Q: What does r2SCAN give for Sc3Mg3PdAu2 (space group #189)?
A: The heat of formation is -0.63 eV atom⁻¹.

Q: What does HSE06 give for SrAl2Ge2 (space group Pnma)?
A: The calculated E_gap is 0.00 eV.

Q: What does r2SCAN give for LiAcOTe (space group #129)?
A: The number of 5s electrons per tellurium atom in filled states is 1.7, the normalized first moment of the occupied Te 5s projected density of states about the VBM is -9.85 eV, the number of 5p electrons per tellurium atom in filled states is 4.9 and the normalized first moment of the occupied Te 5p projected density of states about the VBM is -1.37 eV.

Q: What does r2SCAN give for Ni3Zn5 (space group #139)?
A: The volume per atom is 12.1 Å³/atom.

Task: estimate the r2SCAN result for LiNbO3 (space group #62).
Answer: Bader partial charge averaged over Li sites 0.91 e, Bader partial charge averaged over Nb sites 2.91 e and Bader partial charge averaged over O sites -1.28 e

Q: What does r2SCAN give for BaSr4Mg (space group P4/mmm)?
A: The density is 2.73 g/cc.

Task: estimate the HSE06 result for C3H7CoNO7 (space group #19).
Answer: calculated min. direct gap 4.80 eV

Q: What does r2SCAN give for ScCoNiGa (space group #216)?
A: The imaginary part of the dielectric constant due to interband transitions at 3 eV is 9.6 and the imaginary part of the dielectric constant due to interband transitions at 5 eV is 12.

Q: What does r2SCAN give for NdHo3S6 (space group #11)?
A: The elastic stiffness constant C46 is 0.0 GPa.

Task: estimate the r2SCAN result for Ba3MoO6 (space group #14).
Answer: valence-band separation Ev1 − Ev2 0.00 eV

Q: What does r2SCAN give for Sc4RhCu2Al (space group R-3m)?
A: The closest Sc–Rh contact distance is 2.70 Å, the closest Sc–Cu contact distance is 2.74 Å and the closest Sc–Al contact distance is 2.88 Å.

Q: What does r2SCAN give for TbS (space group #225)?
A: The CIELAB lightness L* is 92, the CIE a* is -5, the CIELAB b* (+ yellow, − blue) is 27 and the CIE 1976 a,b chroma is 27.

Task: estimate the r2SCAN result for Pd2HfSn (space group #59).
Answer: Fermi-level density of states 0.31 per eV per atom

Task: estimate the r2SCAN result for Ba2EuNpO6 (space group #14).
Answer: magnetic polarization J 0.55 T and spin polarization P at the Fermi energy 100 %

Task: estimate the r2SCAN result for Yb2Ge2O7 pyrochlore.
Answer: magnetic polarization J 0.20 T

Task: estimate the r2SCAN result for La4Pt3Ga16 (space group P4/mmm).
Answer: width of the hyperbolic region 0.00 eV and mean interband ε″ (800–2500 nm) 38

Q: What does r2SCAN give for Pa2Ru6P (space group #225)?
A: The calculated band-gap energy (incl. SOC) is 0.00 eV.

Q: What does r2SCAN give for CaMg3Ag2 (space group #191)?
A: The imaginary part of the dielectric constant due to interband transitions at 0.5 eV is 96, the imaginary part of the dielectric constant due to interband transitions at 0.75 eV is 57, the imaginary part of the dielectric constant due to interband transitions at 1 eV is 24, the imaginary part of the dielectric constant due to interband transitions at 1.25 eV is 13, the imaginary part of the dielectric constant due to interband transitions at 1.5 eV is 9.7 and the imaginary part of the dielectric constant due to interband transitions at 2 eV is 8.6.

Q: What does r2SCAN+rVV10 give for MgCdTeSe (space group #24)?
A: The distance to the convex hull is 83 meV per atom, the cohesion energy is 3.00 eV atom⁻¹, the density is 4.68 g/cc and the spin-orbit-corrected formation energy per atom is -0.907 eV atom⁻¹.

Task: estimate the HSE06 result for NH4(H3PO4)(H2PO4) (space group #14).
Answer: calculated E_gap 7.60 eV

Task: estimate the r2SCAN shifted to the HSE06 gap result for Pb2MgPuO8 (space group #65).
Answer: optical absorption edge at 1 μm⁻¹ (direct transitions only) 2.94 eV, calculated energy difference ΔE (absorption onset minus band gap) 0.29 eV, optical absorption edge at 10 μm⁻¹ (direct transitions only) 3.77 eV, α_dir(589 nm) 0.00 per μm and theoretical maximum power conversion efficiency of a 0.5 μm thick solar cell from direct absorption 4.6 %

Task: estimate the r2SCAN result for FeNi9Al2 (space group #123).
Answer: reflectance at 450 nm 64 %, reflectance at 550 nm 69 %, reflectance at 633 nm 68 % and reflectance at 650 nm 68 %

Task: estimate the HSE06 result for CsNaHg2F8 (space group P-1).
Answer: calculated min. direct gap 2.37 eV and calculated band-gap energy (incl. SOC) 2.23 eV

Q: What does r2SCAN give for AlAm2TaO6 (space group #87)?
A: The modulus of the tantalum nuclear quadrupole coupling e²Qq/h is 36.5 MHz and the highest NQR transition frequency for Ta is 7.83 MHz.